Calculated properties

Task: estimate the DFT-PBEsol result for the band of the antisymmetric Hf-Cl stretch of Cl bonded to Hf (mixed with the skeletal bend at Si bonded to four O; 2 modes per cell) at the reacting site after the step Si-O-H* + HfCl4 → Si-O-HfCl3* + HCl (earlier: SiCl4 binds at O-H and loses Cl as HCl, then H2O replaces the grafted group's Cl with OH, releasing HCl (three times)) on OH-terminated α-cristobalite SiO₂(101) with 4.9 single Si-OH groups per nm² (1.6 nm² cell) (remark: the product may have lower forms).
Answer: average interatomic distance in the bonds that stretch 2.377 Å

Task: estimate the r2SCAN on HSE06 geometries result for Mg on Si's site next to P on C's site in 4H-SiC (space group P63mc) (4H polytype, charge +1, spin 1, on the quasi-cubic site of C and the quasi-cubic site of Si, about Cs symmetry, nucleus: Si with 4 C at 1.85 to 1.88 Å, 1.85 Å from the atom with the most spin, mean of 2 alike, the higher in isotropic coupling's size of 2 such) (remark: the isotropic part lacks core polarization).
Answer: ²⁹Si Fermi contact term 14.4 MHz and silicon-29 dipolar hyperfine coupling constant (A∥ − A_iso)/2 -0.47 MHz

Task: estimate the RPBE on r2SCAN geometries result for a recoiling Sb atom in Sb2Te3 (tetradymite structure, bonded to 6 Te, 140-atom cell at 0 K, at r2SCAN+rVV10's lattice, kicked along [-0.38 -0.62 1 0.15], 31° from pointing at a bonded neighbour, on a line that passes 1.5 Å from the Te atom 2.6 Å ahead, one trajectory after a recoil of 7.57 eV) (remark: not checked against measurements).
Answer: stored defect energy after relaxation 1.13 eV

Task: estimate the hybrid DFT (HSE06) result for a Mn–Au defect pair (Mnᵢ–Au(Si)) in silicon-I (charge +1, spin 3/2, about C3v symmetry, nucleus: Si with 4 Si at 2.35 to 2.37 Å, 6.08 Å from the atom with the most spin, mean of 6 alike) (remark: may be spin-contaminated; sensitive to the k-mesh; the isotropic part lacks core polarization).
Answer: ²⁹Si Fermi contact term 4.79 MHz and silicon-29 dipolar hyperfine coupling constant (A∥ − A_iso)/2 1.26 MHz

Task: estimate the DFT (r2SCAN) result for an oxygen vacancy close to the interface between amorphous SiO₂ and (2̄01) β-Ga₂O₃ (2.9 Å into the β-Ga2O3 from interface 1, total charge 0, reaction: the O vacancy + H2 → 2 H on its cations) (remark: one path at one site in one model; not checked against measurements).
Answer: ΔE‡ (forward) 0.38 eV, reverse reaction barrier 1.41 eV and energy of the final state relative to the initial state -1.03 eV

Q: What does r2SCAN on r2SCAN+rVV10 geometries give for an N atom (bonded to 2 C and Ta; one of 3 alike) of intact adsorbed Ta(NMe2)5 on bare monoclinic ZrO2(-111) (coverage 0.75 per nm²) (remark: partly dissociated, with a bond stretched by over 18%)?
A: The Bader atomic charge q(N) in the electronic ground state is -1.24 e, the final-state partial charge on N from Bader analysis, including the charge of the core hole is -1.19 e, the screening electrons gained by the adsorbate with the core hole (Bader count, which overstates charge transfer) is 0.18 and the range of initial-state N 1s core-level shifts among like atoms (max − min) is 0.21 eV.

Q: What does HISS give for a substitutional Se atom in cubic diamond (carbon) (net spin 0 μB at charge 0 and 1 μB at charge -1, in a metastable form at charge 0) (remark: such barriers missed their lab check, and real ones can be far lower)?
A: The classical activation energy for electron capture at charge 0, from the CC diagram is 0.01 eV and the ΔE_b for e⁻ capture (Marcus), initial charge state 0 is 0.02 eV.

Task: estimate the hybrid DFT (HSE06) result for Pb on the In site in ZB indium arsenide (charge +1).
Answer: onsite force constant Φ_ii of the lead atom along any direction 9.0 eV/Å²

Task: estimate the DFT (LDA) result for wurtzite GaN with Zn on 8.33% of the cation sites and Hf on 8.33% of the cation sites ((0001) film at +2% biaxial strain, one quasi-random Ga40Zn4Hf4N48 cell, single domain) (remark: not checked against measurements).
Answer: piezoelectric tensor component e33 1.58 C/m2, piezoelectric tensor component e31 -0.36 C/m2, piezoelectric tensor component e15 -0.20 C/m2 and thin-film piezoelectric stress constant e31,f (clamped) -0.89 C/m2

Task: estimate the hybrid DFT (HSE06) result for the Ga adatom defect in free-standing monolayer WSe₂ (2H phase) (remark: such sites, shapes and spins missed their lab check).
Answer: total spin magnetization for charge state +1 0.0 μB, nearest-neighbour Ga–Se distance in charge state +1 2.83 Å, vertical height of Ga above the outermost atomic layer of the monolayer, charge state +1 2.06 Å, Bader charge of the Ga atom in charge state +1 0.68 e, total spin magnetization for charge state 0 1 μB and nearest-neighbour Ga–Se distance in charge state 0 2.80 Å

Task: estimate the transition-state theory on r2SCAN+rVV10 result for one sulfur atom on free-standing monolayer hexagonal BN with a B monovacancy whose 3 surrounding atoms are replaced by O (remark: not checked against measurements; bonds of the sheet break open; the atom probably desorbs more easily than it passes; rough, by a factor of ten or more; no tunnelling).
Answer: log10 of the hopping rate in 1/s over the barrier through the sheet, from the landing position at 25 °C -31.2, log10 of the attempt frequency in s⁻¹ for penetrating the sheet from the landing site, 25 °C 11.7, log10 of the hopping rate in 1/s over the barrier through the sheet, from the landing position at 400 °C -7.2 and log10 of the attempt frequency in s⁻¹ for penetrating the sheet from the landing site, 400 °C 11.8

Q: What does r2SCAN+rVV10//rev-vdW-DF2 give for Rh(C2H4)2(acac) adsorbed on Rh(211) precovered with 7.9 NH per nm² (1.78 nm² cell, acac: acetylacetonate) (remark: the same calculation in rev-vdW-DF2 missed its lab check on clean surfaces; the slab's lower magnetic state isn't used)?
A: The adsorption energy E_ads (negative = bound) is -1.56 eV.